DFT results

According to r²SCAN, Bi3 In12 Zn1 [No. 123] has a nearest neighbours (In–In) of 3.16 Å, a nearest neighbours (Zn–In) of 3.16 Å and a nearest neighbours (In–Bi) of 3.29 Å.
At the r²SCAN+rVV10 level, C8H7BrO [No. 9] shows a gap slope with pressure of -76.9 meV/GPa, a theoretical gap slope with log volume of 0.88 eV, a theoretical least direct gap slope with log volume of 0.45 eV and a hydrostatic bulk modulus of 11.5 GPa.
According to r²SCAN, Ag3 Sc2 Y1 [No. 123] has a states at the Fermi level per eV per atom of its element (Y 4d) of 0.81, a states at the Fermi level per eV per atom of its element (Sc 3d) of 0.91 and a states at the Fermi level per eV per atom of its element (Ag 4d) of 0.062.
According to r²SCAN, A15 Ta3Ge has a plasma frequency of 4.22 eV, a rms Fermi velocity of 2.97 ×10⁵ m/s and a resistivity times mean free path of 9.58 ×10⁻¹⁶ Ω m².
At the r²SCAN level, B1 Ir2 Ru1 Y1 [No. 123] (remark: metallic, and in good metals electrons carry most of the heat) shows a bulk over shear modulus of 1.70, a longitudinal sound speed of 5.56 km/s, a transverse sound speed of 3.19 km/s, a mean sound speed of 3.54 km/s, a Debye temperature of 431 K and a minimum lattice thermal conductivity of 1.1 W/(m K).
According to r²SCAN, Pd8 Se1 Te2 [No. 12] has a states at the Fermi level of 0.44 per eV per atom.
At the r²SCAN level, Cd2 F7 Tl3 [No. 139] shows a theoretical least direct gap of 4.15 eV and a theoretical band gap with spin-orbit coupling of 3.98 eV.
At the r²SCAN+U level, Mg1 Mn1 O6 W1 [No. 102] shows a net moment of 0.00 μB/atom.